Calculated properties

At the PBEsol level, Al₃NiRhIr [No. 156] shows a density of electronic states g(E) within roughly 0.4 eV on either side of the Fermi level of 0.497 states/eV per atom.
According to HISS, a neutral Pt vacancy (VPt) (site 1 of 7) in Al₅Pt₁₁ [No. 10] (32-atom cell) has a density of electronic states g(E) within roughly 0.4 eV on either side of the Fermi level of 0.251 states/eV per atom.
According to r2SCAN, a vanadium-for-Ge substitution in Co₇Ti₄Ge₆ [No. 229] (1 in 12) has a density of electronic states g(E) within roughly 0.4 eV on either side of the Fermi level of 0.624 states/eV per atom.
According to r2SCAN+D3(BJ)-ATM, a neutral N interstitial in Ti5O [C2/c] (36-atom cell) has a density of electronic states g(E) within roughly 0.4 eV on either side of the Fermi level of 0.723 states/eV per atom.
At the r2SCAN+SOC level, a neutral Au-on-Sc antisite in ScPdAuAg [I-4m2] (32-atom cell) shows a density of electronic states g(E) within roughly 0.4 eV on either side of the Fermi level of 0.404 states/eV per atom.
According to r2SCAN+SOC, Al₄InAg₃La₂ [No. 115] has a density of electronic states g(E) within roughly 0.4 eV on either side of the Fermi level of 0.429 states/eV per atom.
According to r2SCAN+rVV10, Au substituting for Ag in Ag3Sn [Pm-3m] (1 in 24) (remark: doubtful) has a density of electronic states g(E) within roughly 0.4 eV on either side of the Fermi level of 0.273 states/eV per atom.
At the PBEsol level, a neutral native Ge interstitial (Geᵢ) in NiCoCaGe₂ [No. 119] (25-atom cell) shows a density of electronic states g(E) within roughly 0.4 eV on either side of the Fermi level of 0.619 states/eV per atom, a degree of spin polarisation around E_F of -0.21 %, a net spin magnetization integrated over the cell of 1.62 μB and a largest atomic spin magnetic moment of 0.355 μB.
At the rVV10+U level, a neutral interstitial O atom (Oᵢ) in CuPdSc₂ [No. 225] (32-atom cell) shows a density of electronic states g(E) within roughly 0.4 eV on either side of the Fermi level of 0.779 states/eV per atom.
According to HSE06, a neutral interstitial B atom (Bᵢ) in Ga₃MgBa [No. 119] (25-atom cell) has a density of electronic states g(E) within roughly 0.4 eV on either side of the Fermi level of 0.294 states/eV per atom.
According to LDA, a neutral Mo vacancy (VMo) (site 1 of 2) in MoZrN₂ [No. 148] (48-atom cell) has a density of electronic states g(E) within roughly 0.4 eV on either side of the Fermi level of 0.330 states/eV per atom.
According to r2SCAN, CoRuMg₂Sb₂ [No. 15] has a density of electronic states g(E) within roughly 0.4 eV on either side of the Fermi level of 0.499 states/eV per atom, a degree of spin polarisation around E_F of 2.69 % and a largest atomic spin magnetic moment of 0.916 μB.
According to optB88-vdW, a Hf-for-Zr substitution (HfZr) in AlPdZr₂ [No. 123] (1 in 16) has a density of electronic states g(E) within roughly 0.4 eV on either side of the Fermi level of 0.770 states/eV per atom.
According to WC, an Ag-for-Fe substitution (AgFe) in L21 AlFeCo₂ (1 in 8) has a density of electronic states g(E) within roughly 0.4 eV on either side of the Fermi level of 0.526 states/eV per atom, a degree of spin polarisation around E_F of -10.93 %, a net spin magnetization integrated over the cell of 35.67 μB and a largest atomic spin magnetic moment of 2.750 μB.
At the WC level, a Nb-for-Hf substitution (NbHf) in Zn₃Hf₃N [No. 227] (1 in 12) shows a density of electronic states g(E) within roughly 0.4 eV on either side of the Fermi level of 0.579 states/eV per atom.
At the PBEsol+D3(BJ)+U level, Cs substituting for Ba in BaSi2 [P6/mmm] (1 in 12) shows a density of electronic states g(E) within roughly 0.4 eV on either side of the Fermi level of 0.528 states/eV per atom.